DFT results

Within PET-MAD-S 1.6 (machine-learned potential), orthorhombic BeZn$_{2}$Se$_{3}$ (Imm2) is found to have a volume per atom of 20.7 Å³/atom.
Within TM, MoTiAl2 (P4/mmm) is found to have a mean density of states in a window of roughly ±0.2 eV centred on E$_{F}$ of 0.602 states/eV per atom and an average Fermi velocity of 3.932 10⁵ m/s.
Within GGA-PBEsol, orthorhombic SrCo$_{2}$O$_{3}$ (Cmmm) is found to have a ΔE$_{f}$ of -1.45 eV per atom.
Within PBEsol+D3(BJ)+SOC, Cs2Li4BiSb (Pmm2) is found to have a calculated E$_{gap}$ of 0.61 eV.
Within vdW-DF2, hexagonal YPtAs (P$\bar{6}$m2) is found to have a bulk modulus K of 90 GPa.
tetragonal NaBTiO$_{4}$ (I$\bar{4}$) was studied in PET-OMat-S (machine-learned potential) (remark: without LO-TO splitting), where its top zone-centre optical mode equals 944 cm^-1.
Within r²SCAN, tetragonal Sc$_{2}$AsSe (P4/mmm) is found to have a bulk modulus K of 91 GPa.
W2AlC (P63/mmc) (-2.25% biaxial strain in the (10-10) plane) was studied in r2SCAN+D3(BJ), where its calculated E$_{gap}$ equals 0.00 eV.
orthorhombic silver thiophosphate (Ag$_{3}$PS$_{4}$) (Pmn2$_{1}$) was studied in MACE-MPA-0 (machine-learned potential) (remark: without LO-TO splitting), where its top zone-centre optical mode equals 471 cm^-1.
Within LAK, tetragonal ordered SnS$_{0.5}$Se$_{0.25}$Te$_{0.25}$ (P4mm) is found to have a ΔE$_{f}$ of -0.30 eV per atom.
tetragonal PtCu (P4/nmm) was studied in SG4, where its volume per atom equals 13.2 Å³/atom.
Within RPA@r2SCAN, rhombohedral TaWMoP$_{3}$ (R3) is found to have a ΔE$_{f}$ of -0.68 eV per atom.